Computed values

Ag2InTe3 [Cc] was studied in r²SCAN+rVV10, where its minimum silver–tellurium bond distance d_min equals 2.72 angstrom and its minimum indium–tellurium bond distance d_min equals 2.78 angstrom. Within r²SCAN, YNiBC [P4/nmm] is found to have a real part of the dielectric function at 633 nm of 1.1 and an ε″(633 nm) of 19. CsCaErCl6 [P312] was studied in r²SCAN+rVV10, where its energy separation between the two highest valence bands equals 0.00 eV. C13H8F2O [C2/c] was studied in r²SCAN+rVV10 shifted to the HSE06 gap, where its static index of refraction (electronic only) equals 1.79, its high-frequency dielectric constant equals 3.19, its refractive index at 589 nm equals 1.84, its zero-frequency electronic birefringence Δn(0) equals 0.411, its optical birefringence at 589 nm equals 0.473 and its Abbe number (ν_d) equals 19. Within r²SCAN, Zr6FeTe2 [P-62m] is found to have a plasma energy ħω_p of 2.48 eV, an rms Fermi velocity ⟨v_F²⟩^(1/2) of 2.93 ×10⁵ m/s, a resistivity–mean free path product (ρλ) of 24.6 ×10⁻¹⁶ Ω m², a minimum plasma frequency of 1.26 eV, a ħω_p (max) of 3.91 eV and an electrical resistivity times electron mean free path (ρ·λ) for transport along the best axis of 10.5 ×10⁻¹⁶ Ω m². Within r²SCAN, NaTlSiO4 [Pnma] is found to have an average partial charge on sodium by Bader partitioning of 0.88 e, an average partial charge on thallium by Bader partitioning of 1.73 e, an average partial charge on silicon by Bader partitioning of 3.29 e and an average partial charge on oxygen by Bader partitioning of -1.48 e. Cu6CoF12 [P-1] was studied in r²SCAN+U, where its formation enthalpy equals -1.77 eV atom⁻¹. Within r²SCAN shifted to the HSE06 gap, BaSeF6 [R-3m] is found to have a photon energy at which the direct absorption coefficient reaches 1 μm⁻¹ of 5.31 eV, a calculated onset–gap separation (E_onset − E_gap) of 0.11 eV, a photon energy at which the direct absorption coefficient reaches 10 μm⁻¹ of 5.35 eV, a coefficient of direct absorption for 589 nm light of 0.00 per μm and a theoretical maximum power conversion efficiency of a 0.5 μm thick solar cell from direct absorption of 0.0 %. Within r²SCAN, Cu2Au3 [C2/m] is found to have a volume-normalized absorption cross section of a small nanosphere in water (400–700 nm) of 29 μm²/μm³ and a volume-normalized absorption cross section of a small nanosphere in water (700–1350 nm) of 1.7 μm²/μm³. Within r²SCAN, Rb2Mg(TeO3)2 [R-3m] is found to have a minimum tellurium–oxygen bond distance d_min of 1.87 angstrom, a minimum magnesium–oxygen bond distance d_min of 2.16 angstrom and a minimum rubidium–oxygen bond distance d_min of 2.86 angstrom. Within r²SCAN, Mn5Ge [Cmmm] is found to have a real part of the dielectric function at 633 nm of 2.8 and an ε″(633 nm) of 17. Within r²SCAN+rVV10, Tl2Cu2MnTe4 [C2/m] is found to have a calculated bandgap energy of 0.00 eV. Ru5AuAl6 [Immm] was studied in r²SCAN, where its real part of the dielectric function at 633 nm equals 3.7 and its ε″(633 nm) equals 9.0. GaTi2V2Se8 [Imm2] was studied in r²SCAN, where its formation enthalpy equals -1.12 eV atom⁻¹. ZnAl10O16 [R3m] was studied in r²SCAN shifted to the HSE06 gap, where its static index of refraction (electronic only) equals 1.70, its high-frequency dielectric constant equals 2.88, its refractive index at 589 nm equals 1.71, its zero-frequency electronic birefringence Δn(0) equals 0.010, its optical birefringence at 589 nm equals 0.010 and its Abbe number (ν_d) equals 79. Rb2PdSnBr6 [Fm-3m] was studied in r²SCAN+rVV10, where its plasma energy ħω_p equals 1.30 eV, its rms Fermi velocity ⟨v_F²⟩^(1/2) equals 3.01 ×10⁵ m/s and its resistivity–mean free path product (ρλ) equals 105 ×10⁻¹⁶ Ω m².